DFT results

Calculations on Sn3Sb4 [Fd-3m] (at 3 GPa) with r2SCAN meta-GGA yield a density of states within about 0.4 eV of the Fermi level of 0.584 states/eV per atom.

With optB86b-vdW, we obtain for a freestanding sheet of NbCrS4 (cell parameters taken from CrNbSe4) a work function of 6.03 eV.

With DFT-LDA, we obtain for W3VCN3 [P3m1] a calculated band gap of 0.00 eV.

Calculations on Sn7MgO8 [I4mm] with DFT-LDA (remark: doubtful: it includes the strain energy of another functional's geometry) yield a formation energy of -1.73 eV per atom.

Experiment gives NbNaO3 (Pbcm) a band gap of 3.4 eV (approximate typical value). With GW (G₀W₀@PBE), we obtain for NbNaO3 [Pm] a calculated band gap of 3.34 eV.

With GGA-PBEsol, we obtain for Ni3CoB2 [Fmm2] (ε = +2% along [001], all other strain components zero) a density of states within about 0.2 eV of the Fermi level of 0.755 states/eV per atom, a spin polarisation near the Fermi level of -15.52 %, a largest spin moment on one atom of 0.558 μB, an energy relative to the unstrained cell of 4.960 meV/atom and a uniaxial stress, positive in tension of 9.077 GPa.

With GGA-PBE, we obtain for PdCoFe2 [P4/mmm] (+1.6% axial strain in the [100] direction) a calculated band gap of 0.00 eV.

Calculations on ZrTiSi2 [P21/m] (-1.5% biaxial strain in the (100) plane) with GGA-PBEsol yield a lattice constant a of 5.181 Å, a lattice constant b of 3.642 Å, a lattice constant c of 6.634 Å, a density of 5.183 g/cm³, a mean distance to the nearest neighbour of 2.511 Å and a shortest distance from Si to its first shell of neighbours of 2.396 Å.

Calculations on SnCd4SiO8 [F-43m] with PBE+D3 yield a volume of 13.3 Å³ per atom.

With HSE06@PBE, we obtain for BAl3N2P2 [Pm] a calculated band gap of 1.42 eV.

With MACE-MPA-0 (machine-learned potential), we obtain for Ru2NbTi [P4/mmm] a shear modulus (Hill average) of 72.47 GPa, a Young's modulus (Hill average) of 196.0 GPa, an elastic constant C11 of 363.5 GPa, an elastic constant C12 of 119.2 GPa, an elastic constant C13 of 175.3 GPa and an elastic constant C33 of 326.1 GPa.

Calculations on t-HfO2 (+1% axial strain in the [001] direction) with GGA-PBEsol yield an energy relative to the unstrained cell of 0.906 meV/atom and a uniaxial stress, positive in tension of 3.047 GPa.

Calculations on PdFe [Pm-3m] with GGA-PBEsol (remark: not the ground state) yield a formation energy of 0.11 eV per atom.

With GGA-PBE, we obtain for TaO2Br [P42/mmc] (at 4.5 GPa) a volume of 20.4 Å³ per atom.

In experiments on Ir (Fm-3m), the C44 is 256 GPa (fcc, 298 K), the Poisson's ratio is 0.26 (fcc, 298 K, annealed), the longitudinal speed of sound is 5285 m/s (polycrystal, 293 K), the transverse speed of sound is 3042 m/s, or 3.042 km/s (polycrystal, 293 K) and the Debye temperature is 420 K (cubic). With r2SCAN meta-GGA, we obtain for fcc Ir [Fm-3m] an elastic constant C44 of 274.9 GPa, a Poisson's ratio (Hill average) of 0.239, a longitudinal speed of sound in a polycrystal of 5.583 km/s, a transverse speed of sound in a polycrystal of 3.268 km/s and an elastic Debye temperature of 444.4 K.

With MACE-MPA-0 (machine-learned potential), we obtain for SiMoN2 [R-3m] (remark: without LO-TO splitting) a highest zone-center phonon of 648 cm⁻¹.